Simulation summary

| Compound | Symmetry | Method | Result |
|---|---|---|---|
| MgSeO$_{4}$ | Pnma | r²SCAN | nearest neighbours (Se–O) 1.63 Å; nearest neighbours (Mg–O) 1.99 Å |
| Cd2Ta2O7 | Fd-3m | r²SCAN | nearest neighbours (Ta–O) 1.97 Å; nearest neighbours (Cd–O) 2.25 Å |
| KErW2O8 | C2/c | r²SCAN | nearest neighbours (W–O) 1.78 Å; nearest neighbours (Er–O) 2.24 Å; nearest neighbours (K–O) 2.77 Å |
| B19 WIr | Pmma | r²SCAN | nearest neighbours (W–Ir) 2.72 Å |
| Y$_{2}$CaTe$_{4}$ | P2/m | r2SCAN+rVV10 | nearest neighbours (Y–Te) 3.03 Å; nearest neighbours (Ca–Te) 3.11 Å |
| Zn2(AsO4)(OH) | P-1 | r²SCAN | nearest neighbours (H–O) 0.97 Å; nearest neighbours (As–O) 1.68 Å; nearest neighbours (Zn–O) 1.96 Å |
| HgH$_{2}$F$_{14}$As$_{2}$ | P$\bar{1}$ | r2SCAN+rVV10 | nearest neighbours (H–F) 0.96 Å; nearest neighbours (As–F) 1.70 Å; nearest neighbours (Hg–F) 2.28 Å |
| BiSrF$_{6}$ | R$\bar{3}$m | r2SCAN+rVV10 | nearest neighbours (Bi–F) 2.13 Å; nearest neighbours (Sr–F) 2.64 Å |
| IrYSr$_{3}$O$_{6}$ | R$\bar{3}$c | r²SCAN | nearest neighbours (Ir–O) 2.10 Å; nearest neighbours (Y–O) 2.27 Å; nearest neighbours (Sr–O) 2.52 Å |
| Cr$_{2}$MnSe$_{6}$ | C2/m | r2SCAN+rVV10 | nearest neighbours (Cr–Se) 2.47 Å; nearest neighbours (Mn–Se) 2.47 Å |
| Zn$_{2}$BaO$_{3}$ | Immm | r²SCAN | nearest neighbours (Zn–O) 1.98 Å; nearest neighbours (Ba–O) 2.79 Å |
| Ag$_{2}$SiSe$_{3}$ | Cc | r2SCAN+rVV10 | nearest neighbours (Si–Se) 2.23 Å; nearest neighbours (Ag–Se) 2.55 Å |
| cubic double perovskite BiNaRb$_{2}$F$_{6}$ | - | r²SCAN | nearest neighbours (Na–F) 2.24 Å; nearest neighbours (Bi–F) 2.25 Å; nearest neighbours (Rb–F) 3.18 Å |
| SrBa$_{3}$O$_{4}$ | Pm$\bar{3}$m | r²SCAN | nearest neighbours (Ba–O) 2.73 Å; nearest neighbours (Sr–O) 2.73 Å |
| BeCd$_{3}$S$_{4}$ | P$\bar{4}$3m | r²SCAN | nearest neighbours (Be–S) 2.16 Å; nearest neighbours (Cd–S) 2.54 Å |
| CaMg2Al2N4 | Cm | r²SCAN | nearest neighbours (Al–N) 1.87 Å; nearest neighbours (Mg–N) 2.02 Å; nearest neighbours (Ca–N) 2.55 Å |
| La2NiSnO6 | P21/c | r2SCAN+U | nearest neighbours (Sn–O) 2.06 Å; nearest neighbours (Ni–O) 2.09 Å; nearest neighbours (La–O) 2.40 Å |
| La2Be2GeO7 | P-421m | r²SCAN | nearest neighbours (Be–O) 1.57 Å; nearest neighbours (Ge–O) 1.76 Å; nearest neighbours (La–O) 2.40 Å |
| BaTa$_{2}$O$_{11}$As$_{2}$ | R$\bar{3}$m | r²SCAN | nearest neighbours (As–O) 1.65 Å; nearest neighbours (Ta–O) 1.89 Å; nearest neighbours (Ba–O) 2.90 Å |
| Ba$_{2}$SrB$_{2}$O$_{6}$ | C2/m | r²SCAN | nearest neighbours (B–O) 1.38 Å; nearest neighbours (Sr–O) 2.45 Å; nearest neighbours (Ba–O) 2.78 Å |
| SnCdAsP | R3m | r2SCAN+rVV10 | nearest neighbours (Sn–P) 2.45 Å; nearest neighbours (Cd–P) 2.51 Å; nearest neighbours (Sn–As) 2.69 Å |
| Li$_{2}$O$_{2}$ | Pnma | r²SCAN | nearest neighbours (O–O) 1.51 Å; nearest neighbours (Li–O) 1.97 Å |
| ZnCdSe$_{2}$ | P3m1 | r2SCAN+rVV10 | nearest neighbours (Zn–Se) 2.44 Å; nearest neighbours (Cd–Se) 2.60 Å |
| La$_{2}$Ba$_{2}$Se$_{5}$ | Cmce | r2SCAN+rVV10 | nearest neighbours (La–Se) 2.98 Å; nearest neighbours (Ba–Se) 3.15 Å |
| TlLaSnBr6 | P-31c | r2SCAN+rVV10 | nearest neighbours (La–Br) 2.95 Å; nearest neighbours (Sn–Br) 2.96 Å; nearest neighbours (Tl–Br) 3.27 Å |
| Cd$_{4}$TeS$_{3}$ | R3m | r2SCAN+rVV10 | nearest neighbours (Cd–S) 2.52 Å; nearest neighbours (Cd–Te) 2.75 Å |
| BN | Fmm2 | r2SCAN+rVV10 | nearest neighbours (B–N) 1.44 Å |
| Ag2CdGeTeSe3 | Cm | r2SCAN+rVV10 | nearest neighbours (Ge–Se) 2.37 Å; nearest neighbours (Ge–Te) 2.59 Å; nearest neighbours (Ag–Se) 2.60 Å; nearest neighbours (Cd–Se) 2.68 Å |
| NiMgYbH$_{4}$ | P2$_{1}$3 | r²SCAN | nearest neighbours (Ni–H) 1.57 Å; nearest neighbours (Mg–H) 2.09 Å; nearest neighbours (Yb–H) 2.37 Å |
| TiPr$_{2}$O$_{5}$ | Pnma | r²SCAN | nearest neighbours (Ti–O) 1.77 Å; nearest neighbours (Pr–O) 2.39 Å |
| GaAg$_{2}$CaF$_{8}$ | P2/m | r²SCAN | nearest neighbours (Ga–F) 1.90 Å; nearest neighbours (Ag–F) 2.21 Å; nearest neighbours (Ca–F) 2.23 Å |
| NaFeCl4 | P212121 | r2SCAN+U+rVV10 | nearest neighbours (Fe–Cl) 2.20 Å; nearest neighbours (Na–Cl) 2.77 Å |